Computed values

| crystal | system | method | remark | computed band gap of the undoped host [eV] |
|---|---|---|---|---|
| chlorine-doped 2H-WSe₂ (P63/mmc) at a doping level of 3.2×10²⁰ atoms/cm³ (1% Se-site substitution) | bulk layered structure, periodically repeated neutral impurities, r2SCAN+rVV10 lattice of the pure host, spin-orbit coupling not included | r²SCAN on r²SCAN+rVV10 geometries | not checked against measurements | 1.136 |